Computed values

| compound | space group | method | mean electron mass [m_e] |
|---|---|---|---|
| rhombohedral U2S3OCl4 | #160 | rVV10 | 5.35 |
| rhombohedral CaLaAsSe | #160 | optB88-vdW | 0.32 |